First-principles data

Task: estimate the OFR2 result for Nb5VCoAu [Pmm2, no. 25].
Answer: density of states within about 0.2 eV of the Fermi level 1.241 states/eV per atom

Task: estimate the AM05 result for Ba3Al2In4 [C2/m].
Answer: density of states within about 0.2 eV of the Fermi level 0.497 states/eV per atom

Q: What does BEEF-vdW give for Nb2Fe2In [P4/mbm, no. 127]?
A: The density of states within about 0.2 eV of the Fermi level is 0.875 states/eV per atom.

Q: What does SOGGA give for TiTaW4 [F-43m, no. 216]?
A: The density of states within about 0.2 eV of the Fermi level is 0.522 states/eV per atom.

Q: What does DFT (LDA) give for Pd3Ge [Fm-3m]?
A: The density of states within about 0.2 eV of the Fermi level is 0.447 states/eV per atom and the mean Fermi velocity is 7.538 10⁵ m/s.

Task: estimate the HSEsol+SOC result for ScPtCuAl [F-43m].
Answer: density of states within about 0.2 eV of the Fermi level 0.366 states/eV per atom and mean Fermi velocity 6.551 10⁵ m/s

Q: What does OFR2 give for MgPd5Al4 [P4/mmm, no. 123] ((100) biaxial strain, ε = -1%)?
A: The density of states within about 0.2 eV of the Fermi level is 0.339 states/eV per atom and the mean in-plane stress, positive in tension is -1.372 GPa.

Task: estimate the DFT (r2SCAN) result for IrNiSi [P4/nmm, no. 129].
Answer: density of states within about 0.2 eV of the Fermi level 0.769 states/eV per atom, shear modulus (Hill average) 80.83 GPa, Young's modulus (Hill average) 219.7 GPa, elastic constant C11 319.4 GPa, elastic constant C12 225.5 GPa and elastic constant C13 208.6 GPa

Q: What does DFT (r2SCAN) give for TaZn7 [Fm-3m, no. 225]?
A: The density of states within about 0.2 eV of the Fermi level is 0.251 states/eV per atom.

Q: What does hybrid DFT (HSE06) give for Ta5C3P2 [R-3m, no. 166]?
A: The density of states within about 0.2 eV of the Fermi level is 0.210 states/eV per atom.

Q: What does PBEsol+SOC give for CrRh [Pmma, no. 51]?
A: The density of states within about 0.2 eV of the Fermi level is 1.001 states/eV per atom.

Task: estimate the DFT-PBEsol result for LaAuZn2Si [Imm2, no. 44] (+1.2% strain applied along the [100] axis).
Answer: density of states within about 0.2 eV of the Fermi level 0.357 states/eV per atom, energy relative to the unstrained cell 0.811 meV/atom and uniaxial stress, positive in tension 1.256 GPa

Task: estimate the MS-PBEl result for HfNb2Cu [P4/mmm, no. 123].
Answer: density of states within about 0.2 eV of the Fermi level 0.881 states/eV per atom

Q: What does BLYP give for NbAg2 [P6/mmm, no. 191]?
A: The density of states within about 0.2 eV of the Fermi level is 0.383 states/eV per atom, the mean Fermi velocity is 4.384 10⁵ m/s, the shear modulus (Hill average) is 46.30 GPa, the Young's modulus (Hill average) is 122.6 GPa, the elastic constant C11 is 190.7 GPa and the elastic constant C12 is 87.40 GPa.

Q: What does DFT (LDA) give for TiPtO4 [P2/m]?
A: The density of states within about 0.2 eV of the Fermi level is 0.116 states/eV per atom.

Q: What does r2SCAN+SOC give for VCoGe2 [P4/nmm, no. 129] ((001) biaxial strain, ε = -0.5%)?
A: The density of states within about 0.2 eV of the Fermi level is 0.694 states/eV per atom.